the gas-phase dissociative electron attachment e⁻ + AlCl2 → AlCl + Cl⁻ | PBE0-D3(BJ)//ωB97X-D3(BJ) (remark: not checked against measurements) | 0 K thermochemical limit for the reaction -0.41 eV